DFT results

BaPbCu4O6 (C2/m) by r2SCAN → mean distance from Ba to its 8 nearest neighbours 2.754 Å, mean distance from Pb to its 8 nearest neighbours 2.720 Å